Calculated properties

Within RPBE at r2SCAN's lattice, the H_i-V_Sc associate in cubic Sc2O3 (charge 0, C1 symmetry, local vibrational mode: the 2nd highest of 4, a bend or wag of H across its bond to O) is found to have a harmonic wavenumber of 913 cm-1.
The Mn_Ga-B_Ga associate in GaN (charge +2, Cs symmetry, local vibrational mode: the 8th highest of 8 found about its light atoms, in a phonon gap) was studied in DFT-r2SCAN (remark: its lab check passed, but had no case like this), where its harmonic wavenumber equals 419 cm-1 and its harmonic wavenumber (¹⁰B in place of ¹¹B at the defect's B) equals 423 cm-1.
The band of the antisymmetric deformation of CH3 bonded to O (6 modes per cell) at the reacting site after the step O-H* + Si(nPr)(OMe)3 → O-Si(OMe)3* + C3H8 on Q³ α-cristobalite SiO2(101) surface (4.9 SiOH nm⁻²) (in-plane cell area of 1.6 nm²) was studied in rev-vdW-DF2 (remark: such values missed their lab check in r2SCAN+rVV10; the product may have lower forms), where its harmonic wavenumber (intensity-weighted mean) equals 1444 cm-1.
Within DFT-HSE06, the F_i-B_Ge associate in Ge (at the measured lattice, charge 0, Cs symmetry, local vibrational mode: the 3rd highest of 4) is found to have a harmonic wavenumber (64-site cell, one k-point) of 568 cm-1.
The band of the N-H stretch of hydrogen-bonded NH2 bonded to Hf and Si (one mode per cell) at the reacting site before the step N-H* + N-HfCl3* → (N)2HfCl2* + HCl (earlier: HfCl4 binds at N-H and loses Cl as HCl) on β-Si3N4(0001) surface terminated with 6.0 NH2 and 6.0 NH per nm² (in-plane cell area of 1.5 nm²) was studied in r2SCAN+rVV10 (remark: such values missed their lab check in r2SCAN+rVV10), where its harmonic wavenumber equals 3320 cm-1 and its harmonic wavenumber with D in place of H equals 2412 cm-1.
Within rev-vdW-DF2, the band of the symmetric B-Cl stretch of Cl bonded to B (mixed with the Si-B stretch of B bonded to two Cl and Si; the higher in wavenumber of 2 such; one mode per cell) at the reacting site after the step BCl3(g) → BCl2* + Cl* (at two bonded surface atoms (bare Si and bare Si)) on otherwise hydrogen-terminated Si(110) surface (in-plane cell area of 1.3 nm²) (remark: the product may have lower forms) is found to have a harmonic wavenumber of 817 cm-1.
Within rev-vdW-DF2, the band of the bend of OH bonded to Hf and Zr (the higher in wavenumber of 2 such; one mode per cell) at the reacting site after the step O-H* + ZrCl4 → O-ZrCl3* + HCl on OH-covered monoclinic HfO2(-111) (2.3 terminal OH nm⁻², 2.3 bridging OH nm⁻²) (in-plane cell area of 1.3 nm²) (remark: such values missed their lab check in r2SCAN+rVV10; the product may have lower forms) is found to have a harmonic wavenumber of 756 cm-1.
Within DFT-PBEsol, the band of the antisymmetric deformation of CH3 bonded to Si (4 modes per cell) at the reacting site after the step O-H* + O-SiMe2(NMe2)* → (O)2SiMe2* + HNMe2 (earlier: SiMe2(NMe2)2 binds at O-H and loses NMe2 as HNMe2) on hydroxyl-terminated α-Al2O3(0001) (15.3 μ-OH/nm²) (in-plane cell area of 1.4 nm²) (remark: such values missed their lab check in r2SCAN+rVV10; the product may have lower forms) is found to have a harmonic wavenumber (intensity-weighted mean) of 1372 cm-1.
The band of the C-C stretch of CH bonded to two C and Ru (mixed with the bend of CH bonded to two C and Ru; the 4th highest in wavenumber of 4 such; one mode per cell) at the reacting site after the step C5H5* → C5H4* + H* (earlier: Cp is adsorbed alone) on Ru(0001) with no preadsorbed species (in-plane cell area of 1.0 nm²) was studied in DFT-PBEsol (remark: such values missed their lab check in r2SCAN+rVV10; the product may have lower forms), where its harmonic wavenumber equals 924 cm-1.
The band of the Ga-O stretch of OH bonded to Ga (the lower in wavenumber of 2 such; one mode per cell) at the reacting site after the step O-ZrCl3* + H2O → O-ZrCl2(OH)* + HCl (earlier: ZrCl4 binds at O-H and loses Cl as HCl) on amorphous InGaZnO4 surface carrying 6.9 × 10¹⁴ OH/cm² (in-plane cell area of 1.2 nm²) was studied in r2SCAN+rVV10 (remark: such values missed their lab check in r2SCAN+rVV10; one small patch, and a learned potential made the glass; other bonds also changed, which the equation doesn't show; the product may have lower forms), where its harmonic wavenumber equals 636 cm-1 and its harmonic wavenumber with D in place of H equals 642 cm-1.